r²SCAN run on ZrRhAu2 (P4/nmm) finished: spectral reflectance R(λ) at 450 nm = 52 %, spectral reflectance R(λ) at 550 nm = 52 %, spectral reflectance R(λ) at 633 nm = 47 %, spectral reflectance R(λ) at 650 nm = 47 %
r²SCAN run on Mg2Ni3P (R-3m, No. 166) finished: N(EF) = 0.53 per eV per atom
r²SCAN run on SrLaCu2AmO6 (I4mm) finished: modulus of the Cu atomic spin moment with SO coupling = 0.44 Bohr magnetons, modulus of the Am atomic spin moment with SO coupling = 5.18 Bohr magnetons
r²SCAN run on Ta2V3C4 (C2/m, No. 12) finished: heat of formation = -0.59 eV atom⁻¹
r²SCAN run on ZrWB2 (Amm2, No. 38) finished: average Bader volume of Zr = 11.9 Å³, average Bader volume of W = 15.9 Å³, average Bader volume of B = 9.5 Å³
HSE06 run on SrMg2Br6 (P-31m, No. 162) finished: calculated band-gap energy = 5.48 eV
r2SCAN+rVV10 shifted to the HSE06 gap run on CsLiPbSe2 (C2/m) finished: calculated absorption onset energy minus bandgap = 0.14 eV, direct absorption edge (α = 10 μm⁻¹) = 3.12 eV, optical absorption coefficient for vertical transitions at a wavelength of 589 nm = 0.00 per μm, ideal solar cell efficiency for a 0.5 μm thick absorber with direct absorption only = 14.4 %
r²SCAN run on TlAgMoO4 (P21/m) finished: energy separation ΔE to the next valence band = 0.13 eV
r2SCAN+SOC run on cesium cadmium orthophosphate (P21, No. 4) finished: energy separation of the spin-split valence bands = 0.00 meV, CB spin splitting = 0.00 meV
r²SCAN run on ThNi2Ge2 (I4/mmm, No. 139) finished: colour parameter L* = 73, CIE a* = -2, CIELAB b* (+ yellow, − blue) = 6, CIE 1976 a,b chroma = 6
r²SCAN run on TiCoRhSi (F-43m, No. 216) finished: onset of interband transitions = 0.87 eV, solar absorptance αs (opaque) = 51 %, T_vis of a 10 nm film = 20 %, average interband ε₂ between 800 and 2500 nm = 11
r²SCAN run on ordered Ge0.5Si0.5O2 (I-4, No. 82) finished: effective mass of electrons = 0.54 m₀